When PH3 adsorbed on bare Ni(100) (coverage 1.04 per nm², intact) is calculated with RPBE (remark: at best metastable, as a reacted form is lower in r2SCAN+rVV10), the shortest P(adsorbate)-Ni(surface) bond length is 2.15 Å.